InCl (Fm-3m), (110) surface by r2SCAN+rVV10 → surface energy σ 0.16 J/m^2
CsPdH3 (Immm), (114) slab by r2SCAN+rVV10 → surface energy σ 0.27 J/m^2